First-principles data

At the MACE-MPA-0 (machine-learned potential) level, monoclinic Ga2GeTe4 [#12] shows a compression modulus of 25 GPa.
At the SevenNet-l3i5 (machine-learned potential) level, SrAu2Zn [R-3m] shows a wavenumber of the lowest-lying optical phonon at the Brillouin zone centre (negative if imaginary) of 36.09 cm^-1.
According to LAK, tetragonal MgTa2Ti [#123] has a DOS within ~0.2 eV of E_F of 0.949 states/eV per atom and an avg. Fermi velocity v_F of 2.823 10⁵ m/s.
At the rev-vdW-DF2 level, rhombohedral HfGeS2 [#166] shows a DOS within ~0.2 eV of E_F of 0.440 states/eV per atom and an avg. Fermi velocity v_F of 6.482 10⁵ m/s.